MACE-MPA-0 (machine-learned potential) predicts that LiPrO2 in P21/c has a cell volume per atom of 12.9 Å³/atom.

r²SCAN+D3(BJ) gives In substituting for Mo in ZrMo2VS8 in Imm2 (1 in 4) a length of lattice vector a of 3.350 Å, a b-axis length of 24.07 Å, a unit-cell parameter c of 5.823 Å, a mean dopant–neighbour distance over the 6 closest atoms of 2.589 Å and an atomic volume change ΔΩ/Ω0 of 4.317 %.